Simulation summary

Q: What does DFT-HSE06 give for a La_Hf center in ferroelectric orthorhombic HfO2 (charge +1, spin 1, about C1 symmetry, nucleus: Hf with 7 O at 2.02 to 2.23 Å, 2.19 Å from the atom with the most spin) (remark: a lower, rearranged state exists; the defect's images may have set the spin's place; the electron may be partly the host's own; the isotropic part lacks core polarization)?
A: The isotropic ¹⁷⁷Hf hyperfine coupling a is -11.6 MHz and the axial ¹⁷⁷Hf hyperfine coupling b (A∥ = a + 2b) is -0.39 MHz.

Task: estimate the r2SCAN on HSE06 geometries result for F_O-Al_Zr in ordered Hf0.5Zr0.5O2 (Pc, No. 7) (polar orthorhombic phase, Hf and Zr in alternate (001) planes, charge -1, spin 1/2, on the O site with 1 Hf and 2 Zr at a mean 2.11 Å, about C1 symmetry, nucleus: Hf with 7 O at 2.06 to 2.28 Å, 3.57 Å from the atom with the most spin) (remark: hardly checked against measurements for such a metal; the isotropic part lacks core polarization).
Answer: isotropic ¹⁷⁷Hf hyperfine coupling a 6.99 MHz and axial ¹⁷⁷Hf hyperfine coupling b (A∥ = a + 2b) 0.38 MHz